| crystal | case | method | remark | shift in As 3d5/2 core ionisation energy relative to arsenic attached to 3 H in AsH₃ gas [eV] |
|---|---|---|---|---|
| F/a-Al₂O₃ at 7.2 F atoms nm⁻² | As atom (bonded to 3 H, and to Al of the surface) of intact adsorbed AsH3, coverage = 0.90/nm2 | HSE06 ΔSCF on r2SCAN+rVV10 geometries | not checked against measurements; one small patch, and a learned potential made the glass; the surface is metastable, as it has a lower form | 1.19 |